Relaxed structures from a DFT study of the aqueous equilibrium [Cr(C2O4)(H2O)4]⁺ ⇌ [Cr(C2O4)(OH)(H2O)3] + H⁺; ligand, in any protonation state: oxalate

They can include metastable forms and fragments. Learned potentials proposed many of the starting structures.

A dissolved species (2 C, 1 Cr, 7 H and 8 O atoms, quartet), relaxed in B3LYP-D4 in a continuum of water:
18
pbc="F F F"
Cr 0.406 -0.138 -0.083
O -0.642 1.196 -1.066
C -1.905 0.949 -1.174
O -2.727 1.659 -1.744
C -2.331 -0.388 -0.487
O -1.344 -1.009 0.07
O -3.497 -0.765 -0.499
O 1.385 -1.555 1.055
O 0.963 -1.074 -1.606
O 2.113 1.024 -0.178
O 0.052 0.851 1.736
H 1.1 -1.66 1.979
H 1.401 -2.448 0.67
H 0.33 -1.03 -2.339
H 2.604 1.17 0.649
H 2.765 0.717 -0.83
H -0.819 0.681 2.133
H 0.145 1.819 1.714

A dissolved species (2 C, 1 Cr, 7 H and 8 O atoms, quartet), relaxed in B3LYP-D4 in a continuum of water:
18
pbc="F F F"
Cr -0.007 -0.342 -0.191
O -0.176 0.036 1.726
C 0.652 0.905 2.203
O 0.701 1.281 3.369
C 1.633 1.472 1.128
O 1.443 0.972 -0.048
O 2.48 2.309 1.42
O 0.219 -0.493 -2.239
O 1.085 -1.848 0.019
O -1.666 -1.571 -0.191
O -1.368 1.191 -0.647
H -0.579 -0.387 -2.784
H 1.742 -1.753 0.725
H -1.469 -2.52 -0.273
H -0.961 2.043 -0.878
H -2.018 1.393 0.048
H -2.364 -1.38 -0.841
H 0.653 -1.307 -2.547

A dissolved species (2 C, 1 Cr, 7 H and 8 O atoms, quartet), relaxed in B3LYP-D4 in a continuum of water:
18
pbc="F F F"
Cr -0.253 -0.287 -0.099
O 1.701 -0.41 0.062
C 2.367 0.603 -0.386
O 3.587 0.718 -0.379
C 1.452 1.73 -0.963
O 0.193 1.448 -0.891
O 1.927 2.761 -1.425
O -2.291 0.048 -0.125
O -0.544 -2.094 0.856
O -0.338 0.624 1.793
O -0.372 -1.199 -1.729
H -2.712 -0.143 -0.981
H -2.589 0.938 0.131
H -1.149 -2.104 1.617
H -0.825 -2.822 0.276
H -0.846 0.167 2.484
H 0.524 0.829 2.192
H 0.166 -0.805 -2.432

A dissolved species (2 C, 1 Cr, 7 H and 8 O atoms, quartet), relaxed in B3LYP-D4 in a continuum of water:
18
pbc="F F F"
Cr 0.424 0.097 0.177
O 0.03 0.813 -1.605
C -1.175 0.638 -2.036
O -1.604 1.016 -3.121
C -2.096 -0.126 -1.028
O -1.496 -0.449 0.066
O -3.267 -0.366 -1.307
O 2.23 0.617 0.257
O 0.603 -0.696 2.07
O -0.175 1.873 1.001
O 0.923 -1.699 -0.665
H 2.553 1.04 -0.552
H 0.026 -1.452 2.273
H 1.501 -0.964 2.33
H -1.033 1.852 1.46
H 0.457 2.272 1.623
H 1.803 -2.039 -0.43
H 0.296 -2.427 -0.512

A dissolved species with 12 outer waters (2 C, 1 Cr, 31 H and 20 O atoms, quartet), relaxed in B3LYP-D4 in a continuum of water:
54
pbc="F F F"
Cr 0.157 -0.1 -0.05
O -0.79 1.234 -1.173
C -2.062 1.071 -1.293
O -2.807 1.776 -1.971
C -2.612 -0.151 -0.497
O -1.696 -0.818 0.109
O -3.814 -0.412 -0.484
O 0.923 -1.497 1.17
O 0.551 -1.239 -1.547
O 1.937 0.836 -0.276
O -0.263 1.051 1.579
H 1.56 -1.257 1.899
H 1.162 -2.356 0.757
H 0.01 -1.055 -2.347
H 2.418 1.124 0.545
H 2.569 0.314 -0.838
H -0.308 0.594 2.468
H 0.178 1.931 1.694
O -1.926 -2.234 2.546
H -1.458 -3.067 2.305
H -1.967 -1.744 1.699
O 2.367 -0.623 3.204
H 3.144 -1.089 3.547
H 2.688 0.254 2.881
O 0.946 3.468 1.668
H 0.746 3.697 0.721
H 0.558 4.169 2.212
O 3.019 1.757 2.009
H 2.385 2.514 2.027
H 3.908 2.143 1.996
O -0.957 -0.72 -3.858
H -1.037 0.235 -4.089
H -0.6 -1.142 -4.654
O -0.639 -4.554 1.651
H -0.096 -4.275 0.879
H 0 -4.91 2.287
O 0.877 -3.633 -0.511
H 0.715 -2.812 -1.065
H 1.657 -4.07 -0.884
O 0.293 3.795 -0.942
H 1.071 3.864 -1.516
H -0.081 2.906 -1.129
O 3.147 -0.909 -1.914
H 3.352 -0.566 -2.796
H 2.172 -1.139 -1.934
O -6.002 0.862 -1.659
H -5.704 1.644 -2.146
H -5.176 0.479 -1.287
O -1.349 2.003 -4.37
H -0.543 2.525 -4.235
H -1.874 2.142 -3.553
O -0.4 -0.331 3.854
H -0.89 -1.097 3.463
H 0.543 -0.588 3.847
